{"compound": "Cd5Se2Te3", "space_group": "I-4m2", "system": "Sb substituting for Cd (next to 4 Te), 20% Sb", "expt.": "undoped CdSe0.4Te0.6 (alloy): band gap 1.32 eV (minimum of gap versus composition)", "method": "DFT (PBE)", "theoretical widest gap near the Fermi level [eV]": 0.411, "theoretical gap between filled and empty levels [eV]": 0.000}
{"compound": "ordered Mg0.2Cd0.8Te", "space_group": "Imm2, no. 44", "system": "(100) face, 9.3 Å film", "method": "DFT (PBE)", "surface energy [J/m²]": 0.22}
{"compound": "Mo2 Ta2 W1", "space_group": "Fmmm, no. 69", "method": "DFT-LDA", "density of states within about 0.2 eV of the Fermi level [states/eV per atom]": 0.541}
{"compound": "ordered Sc0.6In0.4N", "space_group": "C2/m, no. 12", "method": "rev-vdW-DF2", "remark": "doubtful: it includes the strain energy of another functional's geometry", "energy of formation [eV per atom]": -1.22}
{"compound": "Al1 In1 N6 Sc4", "space_group": "C2/m, no. 12", "system": "(010) face, 14.1 Å film", "method": "DFT (PBEsol)", "electron affinity [eV]": 2.96}
{"compound": "C2 Cr1 Ti1", "space_group": "R-3m, no. 166", "system": "Mo-on-Cr substitution, 1 in 7", "method": "r2SCAN meta-GGA", "density of states within about 0.4 eV of the Fermi level [states/eV per atom]": 0.480}
{"compound": "As1 Rh2", "space_group": "Fm-3m, no. 225", "system": "Sb-on-As substitution, 25% Sb", "method": "WC", "density of states within about 0.4 eV of the Fermi level [states/eV per atom]": 0.438}
{"compound": "Al16 Ir7 Ti6", "space_group": "Fm-3m, no. 225", "system": "Zr-on-Ti substitution, 1 in 6", "method": "optB86b-vdW", "remark": "doubtful: it includes the strain energy of another functional's geometry", "substitution energy [eV]": -0.52}
{"compound": "Ag1 F4 Li1", "space_group": "P21/c, no. 14", "method": "SevenNet-l3i5 (machine-learned potential)", "volume [Å³ per atom]": 14.3}
{"compound": "rhombohedral KNbO3", "space_group": "R3m", "method": "optB88-vdW", "theoretical widest gap near the Fermi level [eV]": 2.353, "theoretical gap between filled and empty levels [eV]": 2.353}
{"compound": "rutile GeO2", "space_group": "P42/mnm", "system": "Ga substituting for Ge, 1 in 8", "method": "DFT (PBEsol)", "lattice constant a [Å]": 4.446, "lattice constant c [Å]": 2.896, "mean distance from the doped site to its 6 nearest neighbours [Å]": 1.953, "change in volume per atom [%]": 1.245}
{"compound": "Ni2GeSi", "space_group": "P21/m", "system": "(001) surface, 5.7 Å film", "method": "r2SCAN meta-GGA", "density of states within about 0.2 eV of the Fermi level [states/eV per atom]": 0.453}
{"compound": "Ge2 Si21 Sn1", "space_group": "Cm, no. 8", "method": "PET-OMat-S (machine-learned potential)", "volume [Å³ per atom]": 21.2}
{"compound": "zinc-blende GaP", "space_group": "F-43m", "system": "(110) surface, 3.9 Å film", "expt.": "ionisation energy 5.98 eV (single crystal, (110) face, 1x1 surface)", "method": "DFT (PBE)", "ionization potential [eV]": 5.56}
{"compound": "ThCr2Si2-type BaPd2As2", "space_group": "I4/mmm, no. 139", "system": "(100) face, 8.9 Å film", "method": "DFT (PBE)", "work function [eV]": 3.62}
{"compound": "WSSe", "space_group": "R3m", "method": "PBE+D3(BJ)", "volume [Å³ per atom]": 18.6}